Relaxed structures from a DFT study of the reaction Fe* + BCl3(g) → [1 B in Fe's place]* + FeCl3(g) at a top Fe atom (originally bonded to 5 O) on bare α-Fe2O3(01-12)

They can include metastable forms and reference structures, such as a clean host or a free molecule. Learned potentials proposed many of the starting structures, and made any amorphous part.

A slab (BFe59O90, net moment 5 μB), relaxed in r2SCAN+rVV10 with the first 50 atoms held:
150
Lattice="11.3597 0 0 0.7456 11.8824 0 0 0 30" pbc="T T F"
O 6.756 0.322 6.004
O 8.846 2.264 6
O 2.361 2.699 6.004
O 4.451 4.641 6
O 9.326 5.075 6.004
O 11.416 7.017 6
O 4.932 7.452 6.004
O 7.021 9.393 6
O 11.896 9.828 6.004
O 2.627 11.77 6
Fe 8.543 0.451 6.428
Fe 1.007 1.45 6.427
Fe 4.148 2.827 6.428
Fe 7.972 3.827 6.427
Fe 11.113 5.204 6.428
Fe 3.577 6.203 6.427
Fe 6.718 7.58 6.428
Fe 10.542 8.58 6.427
Fe 2.323 9.957 6.428
Fe 6.147 10.956 6.427
O 10.634 0.677 7.007
O 4.448 0.952 7.003
O 6.24 3.054 7.007
O 11.413 3.328 7.003
O 1.845 5.43 7.007
O 7.018 5.705 7.003
O 8.81 7.807 7.007
O 2.623 8.081 7.003
O 4.415 10.183 7.007
O 9.588 10.458 7.003
Fe 2.974 0.043 7.816
Fe 6.285 1.32 7.816
Fe 9.939 2.419 7.816
Fe 1.891 3.697 7.816
Fe 5.544 4.796 7.816
Fe 8.855 6.073 7.816
Fe 1.149 7.172 7.816
Fe 4.461 8.45 7.816
Fe 8.114 9.549 7.816
Fe 11.426 10.826 7.816
O 8.187 1.076 8.26
O 1.725 1.498 8.261
O 3.792 3.453 8.26
O 8.69 3.874 8.261
O 10.757 5.829 8.26
O 4.295 6.251 8.261
O 6.363 8.206 8.26
O 11.26 8.627 8.261
O 1.968 10.582 8.26
O 6.865 11.004 8.261
O 5.613 1.52 9.609
O 10.468 1.957 9.609
O 1.213 3.894 9.608
O 6.076 4.333 9.611
O 8.176 6.264 9.603
O 1.68 6.708 9.608
O 3.78 8.643 9.609
O 8.646 9.089 9.61
O 10.744 11.017 9.607
O 4.252 11.462 9.6
Fe 8.862 0.628 9.987
Fe 0.988 1.814 9.984
Fe 4.456 3.018 9.983
Fe 7.961 4.187 9.985
Fe 11.43 5.394 9.983
Fe 3.552 6.58 9.984
Fe 7.028 7.766 9.98
Fe 10.529 8.951 9.991
Fe 2.629 10.137 9.986
Fe 6.129 11.307 9.977
O 1.138 0.051 10.747
O 2.905 2.177 10.746
O 9.873 4.539 10.75
O 6.273 9.55 10.739
O 8.096 2.43 10.767
O 3.711 4.812 10.753
O 5.473 6.93 10.765
O 10.675 7.184 10.751
O 1.079 9.298 10.753
O 8.044 11.68 10.764
Fe 3.036 0.416 11.495
Fe 6.551 1.588 11.509
Fe 10.02 2.774 11.53
Fe 2.15 3.976 11.519
Fe 5.62 5.166 11.512
Fe 9.134 6.324 11.506
Fe 4.739 8.714 11.543
Fe 8.202 9.923 11.528
Fe 1.198 7.555 11.558
Fe 11.686 11.076 11.554
O 4.926 0.26 11.853
O 9.795 0.716 11.892
O 0.542 2.65 11.9
O 5.406 3.073 11.907
O 7.498 5.021 11.888
O 1.005 5.472 11.908
O 3.1 7.406 11.902
O 7.981 7.82 11.864
O 10.071 9.776 11.915
O 3.599 10.216 11.893
O 2.363 0.758 13.232
O 9.258 3.087 13.241
O 2.83 3.536 13.242
O 4.891 5.486 13.237
O 9.773 5.87 13.24
O 7.388 10.121 13.249
O 1.08 10.701 13.219
O 7.15 1.03 13.311
O 11.815 7.898 13.254
O 5.403 8.291 13.302
Fe 7.366 8.128 13.623
Fe 6.289 11.593 13.551
Fe 9.108 0.873 13.699
Fe 1.087 2.197 13.698
Fe 4.718 3.273 13.689
Fe 8.053 4.583 13.673
Fe 11.672 5.659 13.704
Fe 3.632 6.912 13.665
Fe 2.919 10.463 13.674
Fe 10.432 9.356 13.81
O 10.077 11.098 14.433
O 10.969 1.321 14.519
O 4.849 1.519 14.528
O 6.575 3.665 14.478
O 0.376 3.927 14.502
O 2.172 6.033 14.5
O 7.322 6.351 14.499
O 9.071 8.308 14.505
O 2.961 8.691 14.51
O 4.791 10.806 14.486
Fe 1.178 7.922 15.044
Fe 12.012 11.29 15.045
Fe 3.085 0.779 15.06
Fe 6.82 1.828 15.057
Fe 9.989 3.123 15.067
Fe 2.479 4.162 15.081
Fe 5.629 5.551 15.062
Fe 9.405 6.506 15.087
Fe 4.874 8.887 15.083
O 8.595 1.89 15.49
O 2.205 2.344 15.496
O 4.279 4.286 15.483
O 9.112 4.688 15.499
O 11.207 6.644 15.486
O 4.762 7.096 15.547
O 11.709 9.476 15.514
O 2.462 11.42 15.472
O 7.263 11.797 15.938
B 6.935 10.591 16.047
O 6.518 9.391 16.118

A slab (BFe59O90, net moment 5 μB), relaxed in r2SCAN+rVV10 with the first 50 atoms held:
150
Lattice="11.3597 0 0 0.7456 11.8824 0 0 0 30" pbc="T T F"
O 6.756 0.322 6.004
O 8.846 2.264 6
O 2.361 2.699 6.004
O 4.451 4.641 6
O 9.326 5.075 6.004
O 11.416 7.017 6
O 4.932 7.452 6.004
O 7.021 9.393 6
O 11.896 9.828 6.004
O 2.627 11.77 6
Fe 8.543 0.451 6.428
Fe 1.007 1.45 6.427
Fe 4.148 2.827 6.428
Fe 7.972 3.827 6.427
Fe 11.113 5.204 6.428
Fe 3.577 6.203 6.427
Fe 6.718 7.58 6.428
Fe 10.542 8.58 6.427
Fe 2.323 9.957 6.428
Fe 6.147 10.956 6.427
O 10.634 0.677 7.007
O 4.448 0.952 7.003
O 6.24 3.054 7.007
O 11.413 3.328 7.003
O 1.845 5.43 7.007
O 7.018 5.705 7.003
O 8.81 7.807 7.007
O 2.623 8.081 7.003
O 4.415 10.183 7.007
O 9.588 10.458 7.003
Fe 2.974 0.043 7.816
Fe 6.285 1.32 7.816
Fe 9.939 2.419 7.816
Fe 1.891 3.697 7.816
Fe 5.544 4.796 7.816
Fe 8.855 6.073 7.816
Fe 1.149 7.172 7.816
Fe 4.461 8.45 7.816
Fe 8.114 9.549 7.816
Fe 11.426 10.826 7.816
O 8.187 1.076 8.26
O 1.725 1.498 8.261
O 3.792 3.453 8.26
O 8.69 3.874 8.261
O 10.757 5.829 8.26
O 4.295 6.251 8.261
O 6.363 8.206 8.26
O 11.26 8.627 8.261
O 1.968 10.582 8.26
O 6.865 11.004 8.261
O 5.615 1.523 9.602
O 10.467 1.953 9.602
O 1.21 3.896 9.604
O 6.08 4.337 9.611
O 8.178 6.272 9.612
O 1.68 6.71 9.606
O 3.789 8.643 9.609
O 8.637 9.093 9.622
O 10.74 11.009 9.604
O 4.254 11.456 9.596
Fe 8.858 0.617 9.985
Fe 0.982 1.82 9.977
Fe 4.454 3.019 9.983
Fe 7.967 4.202 9.984
Fe 11.421 5.392 9.986
Fe 3.555 6.574 9.984
Fe 7.036 7.772 9.99
Fe 10.522 8.942 9.989
Fe 2.629 10.13 9.983
Fe 6.133 11.315 9.981
O 1.132 0.05 10.739
O 2.899 2.177 10.74
O 8.107 2.437 10.743
O 1.075 9.293 10.748
O 9.87 4.541 10.751
O 3.713 4.811 10.753
O 5.48 6.927 10.756
O 10.667 7.181 10.758
O 6.295 9.572 10.798
O 8.042 11.665 10.778
Fe 3.005 0.414 11.489
Fe 6.561 1.61 11.483
Fe 10.014 2.776 11.521
Fe 2.156 3.968 11.516
Fe 5.629 5.167 11.512
Fe 9.122 6.337 11.541
Fe 1.207 7.546 11.544
Fe 4.737 8.712 11.532
Fe 11.688 11.07 11.542
Fe 8.198 9.908 11.568
O 4.9 0.291 11.828
O 9.797 0.708 11.872
O 0.538 2.646 11.886
O 5.4 3.082 11.899
O 7.504 5.019 11.905
O 1.011 5.463 11.893
O 3.106 7.394 11.891
O 7.971 7.844 11.915
O 10.061 9.771 11.915
O 3.587 10.211 11.883
O 2.343 0.751 13.238
O 7.174 1.117 13.224
O 9.268 3.067 13.241
O 2.828 3.524 13.244
O 9.791 5.833 13.245
O 11.84 7.868 13.25
O 1.071 10.677 13.209
O 4.901 5.464 13.251
O 5.408 8.259 13.258
O 7.45 10.23 13.453
Fe 6.112 11.796 13.588
Fe 9.107 0.854 13.67
Fe 1.077 2.191 13.679
Fe 4.726 3.3 13.689
Fe 8.041 4.527 13.696
Fe 11.691 5.642 13.686
Fe 3.648 6.91 13.66
Fe 7.352 7.999 13.741
Fe 2.905 10.422 13.672
Fe 10.482 9.317 13.786
O 10.078 11.069 14.405
O 10.965 1.301 14.499
O 4.791 1.552 14.538
O 6.568 3.61 14.501
O 0.381 3.911 14.489
O 2.189 6.017 14.484
O 7.33 6.264 14.536
O 9.152 8.23 14.455
O 2.976 8.667 14.494
O 4.725 10.791 14.461
B 7.32 10.349 14.895
Fe 6.847 1.717 15.041
Fe 1.209 7.895 15.048
Fe 4.956 8.882 15.046
Fe 11.987 11.267 15.038
Fe 3.01 0.768 15.097
Fe 10.001 3.084 15.068
Fe 2.466 4.15 15.081
Fe 5.612 5.52 15.098
Fe 9.463 6.455 15.102
O 7.272 11.595 15.406
O 8.606 1.84 15.491
O 2.172 2.344 15.52
O 4.259 4.279 15.505
O 9.137 4.647 15.511
O 11.252 6.607 15.5
O 4.784 7.099 15.545
O 6.839 9.196 15.468
O 11.717 9.445 15.499
O 2.421 11.401 15.49

A slab (BFe59O90, net moment 5 μB), relaxed in r2SCAN+rVV10 with the first 50 atoms held:
150
Lattice="11.3597 0 0 0.7456 11.8824 0 0 0 30" pbc="T T F"
O 6.756 0.322 6.004
O 8.846 2.264 6
O 2.361 2.699 6.004
O 4.451 4.641 6
O 9.326 5.075 6.004
O 11.416 7.017 6
O 4.932 7.452 6.004
O 7.021 9.393 6
O 11.896 9.828 6.004
O 2.627 11.77 6
Fe 8.543 0.451 6.428
Fe 1.007 1.45 6.427
Fe 4.148 2.827 6.428
Fe 7.972 3.827 6.427
Fe 11.113 5.204 6.428
Fe 3.577 6.203 6.427
Fe 6.718 7.58 6.428
Fe 10.542 8.58 6.427
Fe 2.323 9.957 6.428
Fe 6.147 10.956 6.427
O 10.634 0.677 7.007
O 4.448 0.952 7.003
O 6.24 3.054 7.007
O 11.413 3.328 7.003
O 1.845 5.43 7.007
O 7.018 5.705 7.003
O 8.81 7.807 7.007
O 2.623 8.081 7.003
O 4.415 10.183 7.007
O 9.588 10.458 7.003
Fe 2.974 0.043 7.816
Fe 6.285 1.32 7.816
Fe 9.939 2.419 7.816
Fe 1.891 3.697 7.816
Fe 5.544 4.796 7.816
Fe 8.855 6.073 7.816
Fe 1.149 7.172 7.816
Fe 4.461 8.45 7.816
Fe 8.114 9.549 7.816
Fe 11.426 10.826 7.816
O 8.187 1.076 8.26
O 1.725 1.498 8.261
O 3.792 3.453 8.26
O 8.69 3.874 8.261
O 10.757 5.829 8.26
O 4.295 6.251 8.261
O 6.363 8.206 8.26
O 11.26 8.627 8.261
O 1.968 10.582 8.26
O 6.865 11.004 8.261
O 5.605 1.509 9.611
O 10.478 1.963 9.601
O 1.211 3.894 9.609
O 6.072 4.33 9.609
O 8.173 6.278 9.611
O 1.677 6.71 9.609
O 3.782 8.642 9.605
O 8.65 9.088 9.609
O 10.747 11.021 9.601
O 4.256 11.46 9.611
Fe 8.848 0.627 9.982
Fe 1 1.807 9.984
Fe 4.452 3.01 9.983
Fe 7.955 4.204 9.982
Fe 11.416 5.398 9.987
Fe 3.557 6.572 9.985
Fe 7.016 7.765 9.998
Fe 10.54 8.939 9.984
Fe 2.641 10.134 9.982
Fe 6.14 11.311 9.991
O 8.11 2.436 10.733
O 9.868 4.562 10.744
O 3.702 4.804 10.749
O 1.139 0.048 10.753
O 2.903 2.162 10.753
O 5.468 6.918 10.755
O 10.666 7.184 10.759
O 1.086 9.297 10.754
O 6.282 9.566 10.785
O 8.046 11.661 10.764
Fe 3.042 0.401 11.52
Fe 6.547 1.591 11.495
Fe 10.032 2.814 11.467
Fe 2.15 3.964 11.513
Fe 5.613 5.159 11.516
Fe 9.09 6.386 11.545
Fe 1.221 7.537 11.529
Fe 8.217 9.866 11.501
Fe 11.691 11.076 11.525
Fe 4.73 8.701 11.552
O 4.924 0.252 11.917
O 9.814 0.716 11.857
O 0.538 2.637 11.895
O 5.385 3.072 11.894
O 7.498 5.022 11.884
O 1.002 5.454 11.895
O 3.101 7.391 11.896
O 7.958 7.876 11.932
O 10.089 9.771 11.885
O 3.568 10.208 11.898
O 7.263 1.247 13.185
O 9.318 3.098 13.243
O 2.807 3.493 13.244
O 4.876 5.45 13.234
O 9.775 5.84 13.247
O 11.836 7.849 13.241
O 2.326 0.715 13.265
O 5.385 8.292 13.258
O 0.983 10.691 13.251
O 7.604 10.304 13.369
Fe 9.164 1.06 13.598
Fe 1.071 2.172 13.686
Fe 4.702 3.263 13.684
Fe 8.045 4.575 13.666
Fe 11.676 5.64 13.683
Fe 3.626 6.901 13.69
Fe 10.525 9.268 13.716
Fe 2.874 10.393 13.675
Fe 6.086 11.652 13.717
Fe 7.302 8.118 13.892
O 9.175 8.259 14.439
B 8.3 10.972 14.41
O 9.671 11.08 14.354
O 10.949 1.246 14.505
O 6.57 3.649 14.471
O 0.372 3.904 14.507
O 2.146 5.992 14.48
O 7.336 6.267 14.514
O 2.892 8.668 14.5
O 4.673 10.754 14.53
O 4.812 1.511 14.557
Fe 6.88 1.814 15.011
Fe 3.013 0.762 15.114
Fe 10.007 3.166 15.114
Fe 2.457 4.142 15.08
Fe 5.61 5.502 15.067
Fe 9.433 6.493 15.095
Fe 1.172 7.912 15.07
Fe 4.952 8.845 15.109
Fe 12.025 11.285 15.09
O 7.481 11.689 15.235
O 11.607 9.502 15.446
O 8.638 1.924 15.506
O 2.151 2.328 15.518
O 4.255 4.225 15.477
O 11.228 6.636 15.51
O 4.633 7.006 15.473
O 6.683 8.874 15.525
O 9.134 4.699 15.55
O 2.416 11.4 15.554

A slab (BFe59O90, net moment 5 μB), relaxed in r2SCAN+rVV10 with the first 50 atoms held:
150
Lattice="11.3597 0 0 0.7456 11.8824 0 0 0 30" pbc="T T F"
O 6.756 0.322 6.004
O 8.846 2.264 6
O 2.361 2.699 6.004
O 4.451 4.641 6
O 9.326 5.075 6.004
O 11.416 7.017 6
O 4.932 7.452 6.004
O 7.021 9.393 6
O 11.896 9.828 6.004
O 2.627 11.77 6
Fe 8.543 0.451 6.428
Fe 1.007 1.45 6.427
Fe 4.148 2.827 6.428
Fe 7.972 3.827 6.427
Fe 11.113 5.204 6.428
Fe 3.577 6.203 6.427
Fe 6.718 7.58 6.428
Fe 10.542 8.58 6.427
Fe 2.323 9.957 6.428
Fe 6.147 10.956 6.427
O 10.634 0.677 7.007
O 4.448 0.952 7.003
O 6.24 3.054 7.007
O 11.413 3.328 7.003
O 1.845 5.43 7.007
O 7.018 5.705 7.003
O 8.81 7.807 7.007
O 2.623 8.081 7.003
O 4.415 10.183 7.007
O 9.588 10.458 7.003
Fe 2.974 0.043 7.816
Fe 6.285 1.32 7.816
Fe 9.939 2.419 7.816
Fe 1.891 3.697 7.816
Fe 5.544 4.796 7.816
Fe 8.855 6.073 7.816
Fe 1.149 7.172 7.816
Fe 4.461 8.45 7.816
Fe 8.114 9.549 7.816
Fe 11.426 10.826 7.816
O 8.187 1.076 8.26
O 1.725 1.498 8.261
O 3.792 3.453 8.26
O 8.69 3.874 8.261
O 10.757 5.829 8.26
O 4.295 6.251 8.261
O 6.363 8.206 8.26
O 11.26 8.627 8.261
O 1.968 10.582 8.26
O 6.865 11.004 8.261
O 5.608 1.516 9.604
O 10.477 1.953 9.609
O 1.212 3.889 9.611
O 6.078 4.335 9.605
O 8.178 6.278 9.598
O 1.68 6.711 9.606
O 3.779 8.651 9.615
O 8.646 9.097 9.61
O 10.751 11.017 9.607
O 4.246 11.452 9.605
Fe 8.872 0.625 9.985
Fe 0.999 1.799 9.991
Fe 4.44 3.01 9.983
Fe 7.968 4.187 9.982
Fe 11.434 5.398 9.98
Fe 3.551 6.59 9.985
Fe 7.011 7.775 9.984
Fe 10.532 8.965 9.988
Fe 2.641 10.147 9.988
Fe 6.115 11.295 9.975
O 9.879 4.542 10.748
O 3.697 4.81 10.743
O 10.681 7.197 10.744
O 1.152 0.043 10.772
O 2.904 2.162 10.756
O 8.104 2.432 10.758
O 5.466 6.937 10.772
O 1.09 9.309 10.761
O 6.263 9.546 10.751
O 8.047 11.679 10.752
Fe 6.555 1.587 11.471
Fe 10.038 2.769 11.526
Fe 2.127 3.974 11.509
Fe 5.62 5.161 11.478
Fe 9.135 6.348 11.471
Fe 8.206 9.927 11.521
Fe 3.03 0.412 11.559
Fe 1.193 7.567 11.564
Fe 4.732 8.723 11.602
Fe 11.694 11.07 11.573
O 4.935 0.252 11.85
O 9.8 0.714 11.89
O 0.551 2.63 11.912
O 5.401 3.067 11.875
O 7.501 5.035 11.854
O 0.998 5.48 11.903
O 3.096 7.414 11.901
O 7.978 7.83 11.856
O 10.073 9.78 11.918
O 3.633 10.239 11.978
O 9.256 3.086 13.229
O 2.786 3.519 13.239
O 4.867 5.456 13.195
O 9.757 5.892 13.227
O 7.39 10.125 13.247
O 1.086 10.719 13.238
O 2.434 0.757 13.324
O 7.163 1.027 13.287
O 11.802 7.909 13.253
O 5.392 8.266 13.365
Fe 6.333 11.624 13.527
Fe 4.655 3.269 13.624
Fe 8.122 4.636 13.613
Fe 3.62 6.875 13.646
Fe 7.344 8.136 13.605
Fe 9.105 0.877 13.695
Fe 1.125 2.156 13.722
Fe 11.653 5.654 13.7
Fe 10.406 9.358 13.823
Fe 2.914 10.541 13.757
O 6.6 3.755 14.383
O 10.057 11.105 14.429
O 10.95 1.334 14.535
O 4.954 1.528 14.498
O 0.342 3.927 14.474
O 2.153 6.023 14.488
O 7.313 6.369 14.486
O 9.039 8.315 14.514
O 2.942 8.687 14.537
O 4.952 10.8 14.676
Fe 6.8 1.998 14.951
Fe 5.657 5.465 15.008
Fe 1.164 7.934 15.041
Fe 9.982 3.118 15.065
Fe 2.46 4.187 15.092
Fe 9.393 6.52 15.101
Fe 11.98 11.296 15.073
Fe 4.78 8.663 15.217
Fe 3.132 0.88 15.386
O 4.292 4.194 15.413
O 8.531 1.883 15.479
O 2.131 2.415 15.546
O 9.111 4.692 15.482
O 11.196 6.649 15.477
O 11.678 9.481 15.513
O 2.444 11.441 15.463
O 4.684 6.893 15.559
B 5.193 10.844 16.162
O 5.492 9.621 16.635
O 4.24 0.138 16.74

A slab (BFe59O90, net moment 5 μB), relaxed in r2SCAN+rVV10 with the first 50 atoms held:
150
Lattice="11.3597 0 0 0.7456 11.8824 0 0 0 30" pbc="T T F"
O 6.756 0.322 6.004
O 8.846 2.264 6
O 2.361 2.699 6.004
O 4.451 4.641 6
O 9.326 5.075 6.004
O 11.416 7.017 6
O 4.932 7.452 6.004
O 7.021 9.393 6
O 11.896 9.828 6.004
O 2.627 11.77 6
Fe 8.543 0.451 6.428
Fe 1.007 1.45 6.427
Fe 4.148 2.827 6.428
Fe 7.972 3.827 6.427
Fe 11.113 5.204 6.428
Fe 3.577 6.203 6.427
Fe 6.718 7.58 6.428
Fe 10.542 8.58 6.427
Fe 2.323 9.957 6.428
Fe 6.147 10.956 6.427
O 10.634 0.677 7.007
O 4.448 0.952 7.003
O 6.24 3.054 7.007
O 11.413 3.328 7.003
O 1.845 5.43 7.007
O 7.018 5.705 7.003
O 8.81 7.807 7.007
O 2.623 8.081 7.003
O 4.415 10.183 7.007
O 9.588 10.458 7.003
Fe 2.974 0.043 7.816
Fe 6.285 1.32 7.816
Fe 9.939 2.419 7.816
Fe 1.891 3.697 7.816
Fe 5.544 4.796 7.816
Fe 8.855 6.073 7.816
Fe 1.149 7.172 7.816
Fe 4.461 8.45 7.816
Fe 8.114 9.549 7.816
Fe 11.426 10.826 7.816
O 8.187 1.076 8.26
O 1.725 1.498 8.261
O 3.792 3.453 8.26
O 8.69 3.874 8.261
O 10.757 5.829 8.26
O 4.295 6.251 8.261
O 6.363 8.206 8.26
O 11.26 8.627 8.261
O 1.968 10.582 8.26
O 6.865 11.004 8.261
O 5.611 1.527 9.6
O 10.474 1.952 9.606
O 1.212 3.895 9.608
O 6.078 4.344 9.606
O 8.173 6.265 9.603
O 1.681 6.711 9.61
O 3.779 8.645 9.616
O 8.647 9.084 9.608
O 10.749 11.014 9.608
O 4.249 11.452 9.607
Fe 8.863 0.626 9.984
Fe 0.992 1.807 9.988
Fe 4.445 3.024 9.983
Fe 7.963 4.197 9.981
Fe 11.43 5.398 9.984
Fe 3.554 6.593 9.987
Fe 7.018 7.762 9.982
Fe 10.537 8.942 9.992
Fe 2.635 10.135 9.984
Fe 6.129 11.294 9.981
O 2.904 2.172 10.748
O 9.874 4.54 10.749
O 6.262 9.54 10.744
O 1.145 0.04 10.754
O 8.105 2.436 10.752
O 3.705 4.821 10.751
O 5.467 6.939 10.785
O 10.674 7.182 10.755
O 1.09 9.295 10.757
O 8.047 11.675 10.751
Fe 3.047 0.408 11.505
Fe 6.547 1.612 11.464
Fe 10.017 2.775 11.526
Fe 2.142 3.981 11.515
Fe 5.622 5.168 11.505
Fe 9.132 6.321 11.514
Fe 8.215 9.903 11.5
Fe 11.677 11.075 11.542
Fe 1.201 7.554 11.571
Fe 4.747 8.713 11.608
O 4.94 0.268 11.839
O 9.795 0.715 11.889
O 0.538 2.644 11.894
O 5.407 3.092 11.876
O 7.499 5.015 11.889
O 1 5.478 11.91
O 3.103 7.415 11.923
O 7.971 7.809 11.863
O 10.076 9.766 11.908
O 3.634 10.226 11.966
O 2.359 0.741 13.232
O 9.26 3.084 13.239
O 2.8 3.542 13.239
O 4.89 5.474 13.239
O 9.767 5.867 13.244
O 7.405 10.101 13.207
O 1.053 10.679 13.213
O 7.17 1.067 13.274
O 11.813 7.901 13.263
O 5.387 8.299 13.393
Fe 6.437 11.641 13.495
Fe 7.346 8.121 13.624
Fe 9.1 0.886 13.701
Fe 1.071 2.201 13.694
Fe 4.707 3.307 13.653
Fe 8.041 4.564 13.679
Fe 11.661 5.655 13.711
Fe 3.636 6.896 13.681
Fe 2.847 10.45 13.698
Fe 10.415 9.351 13.815
O 4.782 1.599 14.437
O 10.079 11.1 14.413
O 10.967 1.314 14.531
O 6.565 3.646 14.492
O 0.358 3.922 14.502
O 2.158 6.033 14.505
O 7.31 6.339 14.501
O 9.052 8.3 14.5
O 2.966 8.687 14.562
O 5.035 10.922 14.752
Fe 3.095 0.832 15.035
Fe 6.766 1.761 15.091
Fe 9.968 3.112 15.08
Fe 2.464 4.161 15.084
Fe 5.643 5.476 15.076
Fe 9.386 6.501 15.091
Fe 1.164 7.916 15.057
Fe 11.988 11.292 15.062
Fe 4.825 8.736 15.257
O 2.496 11.395 15.408
O 8.566 1.869 15.474
O 2.172 2.345 15.507
O 4.257 4.251 15.483
O 9.097 4.681 15.501
O 11.189 6.643 15.488
O 11.703 9.481 15.522
O 4.722 6.961 15.611
B 6.135 10.799 15.732
O 7.036 11.8 15.73
O 6.118 9.588 16.325
